{"formula": "gas-phase ligand exchange between TiH3F and AlH3 to form TiH4 and AlH2F", "xc": "PBE0-D3(BJ)//ωB97X-D3(BJ)", "remark": "not checked against measurements", "reaction enthalpy at 298 K [kJ/mol]": 62.4}
{"formula": "the gas-phase protolysis Rh(C2H4)2Cp + CH3CH2OH → Rh(CH3CH2O)(C2H4)2 + CpH", "xc": "ωB97M-V//ωB97X-D3(BJ)", "remark": "this method missed its lab check on transition metals' reaction enthalpies", "reaction enthalpy at 298 K [kJ/mol]": 164.2, "Gibbs energy of reaction at 100 °C and 1 bar [kJ/mol]": 162.1, "Gibbs energy of reaction at 200 °C and 1 bar [kJ/mol]": 161.9, "Gibbs energy of reaction at 300 °C and 1 bar [kJ/mol]": 161.7, "Gibbs energy of reaction at 400 °C and 1 bar [kJ/mol]": 161.7}
{"formula": "gas-phase conversion of SiH2I2 to SiHI2N(CH3)2 via protonolysis by HN(CH3)2 with release of H2", "xc": "PW6B95-D3(BJ)//ωB97X-D3(BJ)", "reaction enthalpy at 298 K [kJ/mol]": -62.6}
{"formula": "the gas-phase protolysis WBr3F2 + HF → WBr2F3 + HBr", "xc": "CCSD(T)//ωB97X-D3(BJ)", "remark": "the same calculation in ωB97M-V missed its lab check on transition metals' reaction enthalpies; strong spin-orbit coupling is left out", "reaction enthalpy at 298 K [kJ/mol]": 4.2}
{"formula": "gas-phase abstraction Pt(MeCp)(CH3)3 + Br → Pt(cyclo[C(CH2)CHCHCHCH])(CH3)3 + HBr", "xc": "ωB97M-V//ωB97X-D3(BJ)", "remark": "this method missed its lab check on transition metals' reaction enthalpies", "reaction enthalpy at 298 K [kJ/mol]": 28.8, "Gibbs energy of reaction at 100 °C and 1 bar [kJ/mol]": 18.9, "Gibbs energy of reaction at 200 °C and 1 bar [kJ/mol]": 15.5, "Gibbs energy of reaction at 300 °C and 1 bar [kJ/mol]": 11.8, "Gibbs energy of reaction at 400 °C and 1 bar [kJ/mol]": 8.0}
{"formula": "gas-phase reaction Zn(C2H5)2 → Zn(CH3CH) + C2H6", "xc": "optB88-vdW//PBE0-D3(BJ)", "remark": "not checked against measurements", "reaction enthalpy at 298 K [kJ/mol]": 233.7}
{"formula": "gas-phase insertion pathway from TiBr4 + SiHCl to Ti(SiHBrCl)Br3", "xc": "PW6B95-D3(BJ)//ωB97X-D3(BJ)", "remark": "the same calculation in ωB97M-V missed its lab check on transition metals' reaction enthalpies", "reaction enthalpy at 298 K [kJ/mol]": -126.1}
{"formula": "gas-phase silylation MoH2Cp2 + Si2Cl6 → MoH(SiCl3)Cp2 + SiHCl3", "xc": "r²SCAN-D4//ωB97X-D3(BJ)", "remark": "not checked against measurements", "reaction enthalpy at 298 K [kJ/mol]": -73.2}
{"formula": "the gas-phase ligand exchange InH2F + SiH4 → InH3 + SiH3F", "xc": "ωB97M-V//ωB97X-D3(BJ)", "remark": "not checked against measurements", "reaction enthalpy at 298 K [kJ/mol]": -48.0, "Gibbs energy of reaction at 100 °C and 1 bar [kJ/mol]": -47.2, "Gibbs energy of reaction at 200 °C and 1 bar [kJ/mol]": -47.0, "Gibbs energy of reaction at 300 °C and 1 bar [kJ/mol]": -46.7, "Gibbs energy of reaction at 400 °C and 1 bar [kJ/mol]": -46.4}
{"formula": "the gas-phase protolysis SiI(CH3)2(N(CH3)2) + HI → SiI2(CH3)(N(CH3)2) + CH4", "xc": "PW6B95-D3(BJ)//ωB97X-D3(BJ)", "reaction enthalpy at 298 K [kJ/mol]": -82.6}
{"formula": "the gas-phase protolysis Hf(OH)F3 + H2O → Hf(OH)2F2 + HF", "xc": "CCSD(T)//ωB97X-D3(BJ)", "remark": "the same calculation in ωB97M-V missed its lab check on transition metals' reaction enthalpies", "reaction enthalpy at 298 K [kJ/mol]": 42.1}
{"formula": "gas-phase ligand exchange between HfH2Cl2 and SiH4 to form HfH3Cl and SiH3Cl", "xc": "PBE0-D3(BJ)//ωB97X-D3(BJ)", "remark": "not checked against measurements", "reaction enthalpy at 298 K [kJ/mol]": 132.9}
{"formula": "gas-phase conversion of HfI4 to Hf(OOH)I3 via protonolysis by H2O2 with release of HI", "xc": "ωB97M-V//ωB97X-D3(BJ)", "remark": "this method missed its lab check on transition metals' reaction enthalpies", "reaction enthalpy at 298 K [kJ/mol]": -21.1, "Gibbs energy of reaction at 100 °C and 1 bar [kJ/mol]": -23.5, "Gibbs energy of reaction at 200 °C and 1 bar [kJ/mol]": -24.5, "Gibbs energy of reaction at 300 °C and 1 bar [kJ/mol]": -25.8, "Gibbs energy of reaction at 400 °C and 1 bar [kJ/mol]": -27.2}
{"formula": "gas-phase conversion of WO2Cl2 to WO2(OOH)Cl via protonolysis by H2O2 with release of HCl", "xc": "ωB97M-V//ωB97X-D3(BJ)", "remark": "this method missed its lab check on transition metals' reaction enthalpies", "reaction enthalpy at 298 K [kJ/mol]": 7.3, "Gibbs energy of reaction at 100 °C and 1 bar [kJ/mol]": 13.3, "Gibbs energy of reaction at 200 °C and 1 bar [kJ/mol]": 14.8, "Gibbs energy of reaction at 300 °C and 1 bar [kJ/mol]": 16.1, "Gibbs energy of reaction at 400 °C and 1 bar [kJ/mol]": 17.3}
{"formula": "Hf(N(CH3)2)4 + CH3 → Hf(CH3NCH2)(N(CH3)2)3 + CH4 (gas-phase abstraction)", "xc": "PBE0-D3(BJ)//ωB97X-D3(BJ)", "remark": "the same calculation in ωB97M-V missed its lab check on transition metals' reaction enthalpies", "reaction enthalpy at 298 K [kJ/mol]": -67.1}
{"formula": "gas-phase silylation reaction SiH2I2 + SiHCl3 → SiH2ISiCl3 + HI", "xc": "ωB97M-V//ωB97X-D3(BJ)", "remark": "not checked against measurements", "reaction enthalpy at 298 K [kJ/mol]": 75.2, "Gibbs energy of reaction at 100 °C and 1 bar [kJ/mol]": 80.0, "Gibbs energy of reaction at 200 °C and 1 bar [kJ/mol]": 81.8, "Gibbs energy of reaction at 300 °C and 1 bar [kJ/mol]": 83.7, "Gibbs energy of reaction at 400 °C and 1 bar [kJ/mol]": 85.5}